First-principles data

| Crystal | Space group | Method | Result |
|---|---|---|---|
| Ca6IrGa2 | P-62m | r²SCAN | ρ 3.79 g/cm3; energy relative to competing phases 40 meV/atom; cohesive energy 3.18 eV per atom; DOS at EF 0.48 per eV per atom |
| monoclinic ordered Ge0.875Si0.125O2 | P2 | r²SCAN | ρ 3.75 g/cm3; energy relative to competing phases 69 meV/atom; cohesive energy 5.12 eV per atom |
| MgSnP2 | P-4m2 | r²SCAN+rVV10 | ρ 3.45 g/cm3; energy relative to competing phases 18 meV/atom; cohesive energy 3.48 eV per atom |
| trigonal HfAg2O3 | P31m | r²SCAN | ρ 8.06 g/cm3; energy relative to competing phases 53 meV/atom; cohesive energy 5.36 eV per atom |
| triclinic RhPtSe2IF | P-1 | rev-vdW-DF2 | ρ 6.83 g/cm3; energy relative to competing phases 71 meV/atom; DOS at EF 0.18 per eV per atom |
| YSb5O14 | P21 | r²SCAN | ρ 6.38 g/cm3; energy relative to competing phases 40 meV/atom; cohesive energy 4.58 eV per atom |
| RbPaO3 | Pm-3m | r²SCAN+rVV10 | ρ 7.26 g/cm3; cohesive energy 6.64 eV per atom |
| Zn8Ta7O24(NSO3) | Pm | GGA-PBEsol | ρ 6.52 g/cm3; energy relative to competing phases 124 meV/atom |